First-principles data

| Compound | System | Theory | Remark | Result |
|---|---|---|---|---|
| an O vacancy in amorphous In-Sc oxide (In:Sc = 5:1) | mean over sites | HISS | a learned potential made the glass; leaves out levels buried in the valence band, so may be too shallow | Ed − EC (filled KS defect level), q = 0 -1.61 eV |
| H_O in a-InLaO (In:La = 5:1) | site mean | HSE06 (relaxed in HSE06) | a learned potential made the glass; not checked against measurements; leaves out levels buried in the valence band, so may be too shallow; some of its traps are shallow in r2SCAN, and may ionise in a larger cell | Ed − EC (filled KS defect level), q = -1 -1.01 eV |
| H_O in a-InSnO (In:Sn = 1:1) | site mean | HISS | a learned potential made the glass; not checked against measurements; leaves out levels buried in the valence band, so may be too shallow; some of its traps are shallow in r2SCAN, and may ionise in a larger cell | Ed − EC (filled KS defect level), q = -1 -1.07 eV |